Calculations on Y on Ti's site in rutile TiO2 [P42/mnm] (charge 0, spin 1/2, about C1 symmetry, nucleus: Ti with 6 O at 1.83 to 2.11 Å, 2.11 Å from the atom with the most spin) with DD-PBE0 on HSE06 geometries yield an isotropic ⁴⁷Ti hyperfine coupling a of 2.66 MHz, an axial ⁴⁷Ti hyperfine coupling b (A∥ = a + 2b) of -0.18 MHz and a net spin on the atom (in its Voronoi cell) of -0.019 electrons.